DFT results

ωB97X-D3(BJ) run on gaseous ZrF3, name: zirconium trifluoride finished: harmonic wave number ν̃ of vibration 1 of 6 in order of increasing energy = 54 cm⁻¹, harmonic wave number ν̃ of vibration 2 of 6 in order of increasing energy = 155 cm⁻¹, harmonic wave number ν̃ of vibration 3 of 6 in order of increasing energy = 158 cm⁻¹, harmonic wave number ν̃ of vibration 4 of 6 in order of increasing energy = 633 cm⁻¹, harmonic wave number ν̃ of vibration 5 of 6 in order of increasing energy = 666 cm⁻¹, harmonic wave number ν̃ of vibration 6 of 6 in order of increasing energy = 667 cm⁻¹
LAK on r2SCAN geometries run on Zr-doped InGaZnO4 (R3m, 4% of Ga sites, 4.9×10²⁰ cm⁻³), crystal with Ga and Zn in separate layers, periodic array of neutral dopants, at the undoped r2SCAN lattice, no spin-orbit coupling (remark: the same calculation in HSE06 missed its lab check) finished: computed shift in band-gap energy when the undoped host is given as many electrons, balanced by a uniform positive background charge = 0.006 eV, absorption-edge blueshift for the pristine host with as many added electrons and a uniform compensating background = 0.773 eV, optical mass m_opt with the donors replaced by host atoms and jellium at the same free-electron count = 0.359 mₑ, unscreened plasma frequency of the undoped host with the same number of electrons in a jellium background = 1.37 eV
r2SCAN ΔSCF on r2SCAN+rVV10 geometries run on hydroxylated α-cristobalite SiO2(101) (single silanols, 4.9 OH/nm²), In atom (in C2H6InO3; bonded to 2 O and C, and to 2 O of the surface) of the adsorbed product of the step O-InMe2* + O3 → O-InMe(OOOMe)* (earlier: InMe3 binds at O-H and loses Me as CH4), coverage 0.61 per nm² (remark: its lab check passed, but had no case like this; its calibration, in a metal, may not carry over; the product may have lower forms) finished: indium 3d5/2 ionisation energy referred to the adsorbate-free surface's vacuum level after calibration against a single measured line = 450.99 eV
r2SCAN run on Bi interstitial in a-Al2O3, charge +3, mean over cells' lowest sites (remark: a learned potential made the glass) finished: Bader charge of Bi = 1.98 e, total magnetic moment = 0 μB
transition-state theory on rev-vdW-DF2//r2SCAN+rVV10 run on clean W(110), isopropoxodimethylaluminium adsorbed on a full inhibitor layer of acetylacetone (enol) (bound by Hacac → C5H7O2* + ½ H2; 2.7 per nm²), 1.48 nm² cell, gas at 10 Pa (remark: not checked against measurements; with estimated vibrations) finished: log10(equilibrium coverage) of the molecularly adsorbed species at 250 °C, as a fraction of sites and with reactions neglected = -9.6
r2SCAN run on amorphous In-Ga-Zn oxide (In:Ga:Zn = 1:1:2), O atom (bonded to 2 In and 2 Zn; 2.74 Å from the defect) at an O vacancy holding one H (charge -1; as H on metal; the missing O was bonded to 1 In, 1 Ga and 2 Zn; nearest metals In at 1.7 Å, In at 2.1 Å, Zn at 2.2 Å, Ga at 2.7 Å and Zn at 3.2 Å) (remark: such values missed their lab check; a learned potential made the glass; metals trap two of the electrons, and in HSE06 such forms are almost never as stable as charge +1; includes a lasting rearrangement of the glass) finished: ¹⁷O quadrupole coupling C_Q (eQV_zz/h) = -2.75 MHz, η (EFG) = 0.56
r2SCAN + Boltzmann transport with electron-phonon scattering run on C54 TiSi2 (space group Fddd), axes a < b < c (remark: this method missed its lab check) finished: phonon-limited electrical resistivity along a at 295 K = 10.2 micro-ohm cm, ρph along the b axis at 295 K = 11.3 micro-ohm cm, c-axis phonon-limited resistivity at 295 K = 11.6 micro-ohm cm, resistivity due to phonon scattering at T = 295 K (1/σ_avg, with σ averaged over directions) = 11.0 micro-ohm cm, electron mean free path λ at 295 K, from the ρλ product and the phonon-limited resistivity = 11.1 nm
HSE06 on r2SCAN geometries run on In2O3 with an amorphous structure, O atom (bonded to 3 In at 2.07 to 2.14 Å), defect-free, quenched sample 1 (remark: such values missed their lab check; a learned potential made the glass) finished: ¹⁷O quadrupole coupling C_Q (eQV_zz/h) = -4.30 MHz
ωB97M-V with measured sublimation enthalpies and rev-vdW-DF2's formation energy of the solid run on the reaction Ir(EtCp)(cod)(g) + 1/2 Si2Cl6(g) + 4 H2(g) → IrSi(s) + cyclo[C(CHCH3)CHCHCHCH](g) + 2 C2H4(g) + C2H2(g) + 2 CH4(g) + 3 HCl(g), cod: 1,5-cyclooctadiene (remark: this method missed its lab check) finished: heat of reaction at 298 K (ΔH) = 3.11 eV
ωB97M-V/SMD//B3LYP-D4 run on InP model cluster InCl2(H2O)-PH2 at the third transition state of its indium–phosphorus bond cleavage by HBr in aqueous medium, 3 further explicit waters, etchant at 1 mol/L, its parts already together, a path on which the metal first binds the new group; at this point: In-P breaks finished: Wiberg bond order between the central In and the leaving P = 0.08, net atomic charge of the indium centre from intrinsic atomic orbitals = 1.14 e, IAO charge on the leaving P = 0.05 e
scalar-relativistic MP2 run on an isolated pair of neutral Se and Bi atoms, lowest electronic state found, relative to the separate atoms (remark: not checked against measurements) finished: pair interaction energy at an interatomic distance of 0.8 Å = 648.0 eV, pair interaction energy at an interatomic distance of 0.9 Å = 398.8 eV, pair interaction energy at an interatomic distance of 1 Å = 249.5 eV
r2SCAN molecular dynamics run on pristine (-111) facet of m-HfO2, one impact of a neutral 15 eV Ar atom, incident along the normal, aimed at a point 0.1 Å from the highest Hf atom, on a line that passes 1.69 Å from O at the top and 0.10 Å from Hf 0.9 Å below the top, slab at 0 K, depths below the host's highest atom, negative above it (remark: one trajectory, not a mean) finished: projectile depth after 51.3 fs = -1.22 Å, projectile depth after 62.6 fs = -1.85 Å, projectile depth after 73.5 fs = -2.47 Å
PBEsol on HSE06 geometries run on β-Si3N4 (space group P6_3/m), complex formed by substitutional P on the Si site and the N vacancy, charge +1, spin 1/2, on the N site with 3 Si at a mean 1.74 Å, about C1 symmetry, nucleus: Si with 4 N at 1.73 Å, 5.89 Å from the atom with the most spin (remark: this charge is never the stable one; the isotropic part lacks core polarization) finished: ²⁹Si Fermi contact term = -16.1 MHz, axial spin-dipolar term b of the ²⁹Si A-tensor (A∥ = a_iso + 2b) = -1.48 MHz
transition-state theory on optB88-vdW//r2SCAN+rVV10 run on clean Ru(0001), AlCl3 adsorbed on a full inhibitor layer of aniline (bound by aniline → C6H6N* + ½ H2; 1.9 per nm²), less one molecule per cell,, 1.57 nm² cell (remark: not checked against measurements; with estimated vibrations) finished: Arrhenius parameter Ea of molecular desorption at 250 °C = 2.42 eV, lg(k_des/s⁻¹), molecular desorption, T = 150 °C = -11.8, lg(k_des/s⁻¹), molecular desorption, T = 250 °C = -6.3, lg(k_des/s⁻¹), molecular desorption, T = 350 °C = -2.5
HSE06-D3(BJ)//r2SCAN+rVV10 run on amorphous TiO2 with 4.1 OH/nm², H2 adsorbed on a full inhibitor layer of butylphosphonic acid (bound by BuPO3H2 + OH* → PC4H10O3* + H2O; 3.4 per nm²), 1.46 nm² cell (remark: r2SCAN+rVV10 missed its lab check on layers' densities and losses; one patch of a glass that a learned potential made) finished: molecular E_ads, negative for exothermic adsorption = -0.11 eV
DD-PBE0 run on O interstitial in amorphous In-Ga-Zn-O (In:Ga:Zn = 5:1:6), at a site where it rests at charge 0 as a peroxide ion, with O bonded to Zn at 2.15 Å, In at 2.26 Å, Zn at 2.45 Å, and O bonded to Zn at 2.01 Å, In at 2.23 Å, Ga at 2.32 Å (remark: a learned potential made the glass; not checked against measurements, and a related check on crystals missed; a single hole may be bound too weakly; one site in one model; includes a lasting rearrangement of the glass) finished: correlation energy U = -1.36 eV
r2SCAN+rVV10 run on fluorinated rutile SnO2(110), with 4.7 terminal F and 4.7 bridging F per nm², etch step *SnF + *O + HF(g) + HF(g) → *SnF-F + *O-H + HF(g) (HF splitting its H-F bond over SnF and O, with a second HF as the proton's relay), 1.29 nm² cell (remark: sensitive to the slab's thickness; the saddle covers only a later part of the step) finished: change Δp in the outward component of the cell's electric dipole moment from the starting surface to the activated complex = 0.10 e Å
r2SCAN run on diamond-cubic Ge (Fd-3m) with 3.12% of its atoms replaced by Si (1.4×10²¹ cm⁻³), periodic array of neutral dopants, at the undoped r2SCAN lattice, no spin-orbit coupling, conduction band edge taken at L (remark: not checked against measurements; the band edge that is followed isn't the host's outermost in this method) finished: computed undoped host band gap = 0.448 eV
B3LYP-D4/C-PCM run on aqueous reaction of HF with Sn(OH)3-NHSn(OH)3 (a model cluster for the oxidised surface of tin nitride) that breaks the Sn–N bond, 3 further explicit waters, etchant at 1 mol/L, a path on which the metal first binds the new group (remark: this method missed its lab check; the metal has fewer neighbors than in many solids, so may react far more easily than its film; the metal may hold too few waters; ωB97M-V's barriers on metals are below measured ones; forms with a further bridge, which can be much lower, were left out) finished: Gibbs energy change at 25 °C on going from the structure at the foot of the ωB97M-V barrier to the one at its top = 58.2 kJ mol⁻¹
r2SCAN+rVV10 + spin-orbit coupling run on single-atom S adsorbate on free-standing puckered SnS monolayer (remark: one charge is never the lowest in HSE06 (negative U); an unsure charge correction; such values missed their lab check) finished: trap level Et − Ev (+/2+) = -0.24 eV, trap depth Ec − Et (+/2+) = 2.02 eV, CTL (+2/+1) w.r.t. vacuum = -5.20 eV
r2SCAN+rVV10 run on In4AsP3 (space group P-43m), interstitial C, an ordered alloy (remark: the spin is unsure; a lower state may be missing) finished: number of unpaired electrons per defect of charge +2 = 0.0, number of unpaired electrons per defect of charge +1 = 1, number of unpaired electrons per defect of charge 0 = 2, μ_C in the PAW sphere at defect charge state q = +1 = 0.28 μB, μ_C in the PAW sphere at defect charge state q = 0 = 0.45 μB
LAK on r2SCAN geometries run on amorphous In-Ga-Zn-O (In:Ga:Zn = 1:4:1), Ga atom (bonded to 5 O; to 4 O without the defect; 3.49 Å from the defect) at an O vacancy (charge +2; the missing O was bonded to 3 Ga; nearest metals Ga at 1.8 Å, Ga at 2.1 Å, Ga at 2.3 Å, In at 2.8 Å and Ga at 3.3 Å) (remark: such values missed their lab check; a learned potential made the glass; includes a lasting rearrangement of the glass) finished: ⁷¹Ga quadrupole coupling C_Q (eQV_zz/h) = 15.3 MHz
r2SCAN run on amorphous In-Ga-Zn-O (In:Ga:Zn = 2:1:1), Zn atom (bonded to 4 O at 1.94 to 2.01 Å), defect-free, quenched sample 2 (remark: such values missed their lab check; a learned potential made the glass) finished: C_Q(⁶⁷Zn) = 20.2 MHz, η (EFG) = 0.54
CCSD(T)//ωB97X-D3(BJ) run on gas-phase ion-pair formation e⁻ + EtC≡CEt → CH3CH2CCCH2CH2⁺ (rearranged) + H⁻ + e⁻, parent molecule: 3-hexyne (remark: not checked against measurements) finished: thermodynamic threshold (T = 0 K) = 10.25 eV